Simulation summary

r2SCAN meta-GGA run on regular Si–Si bond with a single additional H atom, near the SiO2/unstrained Si0.5Ge0.5(001) interface, distance from interface 2 into the Si0.5Ge0.5: 0.7 Å (remark: one site in one model; shallow levels aren't counted; the passivant doesn't stay bonded at the defect) finished: stable charge state at the VBM of Si0.5Ge0.5 = 1 e, favored charge state under n-type-limit conditions, E_F = E_C of Si0.5Ge0.5 = -1 e